Calculated properties

Cu$_4$Na$_2$S$_3$ [C2/m, #12], neutral Na vacancy (13-fold site), supercell of 36 atoms | r2SCAN meta-GGA | mean outward relaxation of the nearest neighbours around the defect -0.022 Å | displacement d$_{max}$ of the most displaced host atom 0.217 Å
ordered Hf$_{0.5}$Ti$_{0.5}$N [P4/mmm, #123], neutral N vacancy (next to 4 Hf and 2 Ti), supercell of 32 atoms | r2SCAN meta-GGA | mean outward relaxation of the nearest neighbours around the defect 0.009 Å | displacement d$_{max}$ of the most displaced host atom 0.013 Å
chalcopyrite AgAlSe2 [I-42d], neutral Ag vacancy, 32-atom cell | GGA-PBEsol | mean outward relaxation of the nearest neighbours around the defect -0.192 Å | displacement d$_{max}$ of the most displaced host atom 0.211 Å
SnGaPt$_6$ [P4/mmm, #123], neutral Sn vacancy, supercell of 32 atoms | GGA-PBE | mean outward relaxation of the nearest neighbours around the defect -0.053 Å | displacement d$_{max}$ of the most displaced host atom 0.055 Å
CoMnNa$_2$As$_2$ [P-4m2, #115], neutral Na vacancy, supercell of 24 atoms | GGA-PBEsol (remark: doubtful) | mean outward relaxation of the nearest neighbours around the defect -0.032 Å | displacement d$_{max}$ of the most displaced host atom 0.112 Å
SnGeO4 [P-421m], neutral Sn vacancy, 24-atom cell | GGA-PBEsol | mean outward relaxation of the nearest neighbours around the defect 0.061 Å | displacement d$_{max}$ of the most displaced host atom 0.090 Å
ZrTi$_2$CN$_2$ [I4mm, #107], neutral N on the C site, supercell of 30 atoms | r2SCAN meta-GGA | mean outward relaxation of the nearest neighbours around the defect 0.013 Å | displacement d$_{max}$ of the most displaced host atom 0.032 Å
ordered Ge$_{0.2}$Si$_{0.8}$C [Cm, #8], neutral Ge on the C site (site 5 of 5), supercell of 30 atoms | GGA-PBE | mean outward relaxation of the nearest neighbours around the defect 0.279 Å | displacement d$_{max}$ of the most displaced host atom 0.284 Å
high-temperature tetragonal niobium oxyphosphate, neutral P vacancy, supercell of 28 atoms | GGA-PBEsol | mean outward relaxation of the nearest neighbours around the defect -0.187 Å | displacement d$_{max}$ of the most displaced host atom 0.378 Å
Li6VCl8 [Fm-3m], neutral Cl vacancy (6-fold site), 30-atom cell | r2SCAN meta-GGA | mean outward relaxation of the nearest neighbours around the defect -0.005 Å | displacement d$_{max}$ of the most displaced host atom 0.032 Å
Zn$_2$MgO$_3$ [Cm, #8], neutral Mg vacancy (site 1 of 2), supercell of 36 atoms | r2SCAN meta-GGA | mean outward relaxation of the nearest neighbours around the defect 0.215 Å | displacement d$_{max}$ of the most displaced host atom 0.234 Å
Sb4SSe3I4 [Pm], neutral Se-on-I antisite (site 3 of 4), 24-atom cell | PBE+D3(BJ) | mean outward relaxation of the nearest neighbours around the defect -0.237 Å | displacement d$_{max}$ of the most displaced host atom 0.240 Å
GaIn$_2$YO$_6$ [R3, #146], neutral In vacancy (site 1 of 2), supercell of 40 atoms | GGA-PBE | mean outward relaxation of the nearest neighbours around the defect 0.227 Å | displacement d$_{max}$ of the most displaced host atom 0.368 Å
AuCu [P-6m2], neutral Cu vacancy, 36-atom cell | GGA-PBE | mean outward relaxation of the nearest neighbours around the defect 0.017 Å | displacement d$_{max}$ of the most displaced host atom 0.082 Å
omega-phase zirconium, neutral single vacancy (14-fold site), supercell of 36 atoms | GGA-PBE | mean outward relaxation of the nearest neighbours around the defect 0.001 Å | displacement d$_{max}$ of the most displaced host atom 0.029 Å
In3Al2As4Sb [Cm], neutral In vacancy (site 2 of 3), 30-atom cell | GGA-PBEsol | mean outward relaxation of the nearest neighbours around the defect -0.432 Å | displacement d$_{max}$ of the most displaced host atom 0.490 Å